DFT results

formula; system; functional; local spin population from Voronoi analysis [electrons]
Si (silicon); F-Zn pair (Fᵢ–Zn_Si), charge 0, spin 1/2, about Cs symmetry, nucleus: Si with 4 Si at 2.35 to 2.36 Å, 3.68 Å from the atom with the most spin; r2SCAN on HSE06 geometries; 0.042
4H-silicon carbide; H-Cl pair (Hᵢ–Cl_C), 4H polytype, charge +1, spin 1/2, on the quasi-cubic site of C, about C1 symmetry, nucleus: Cl with 4 Si at 2.21 to 2.51 Å, part of the defect, 2.51 Å from the atom with the most spin; r2SCAN on HSE06 geometries; 0.023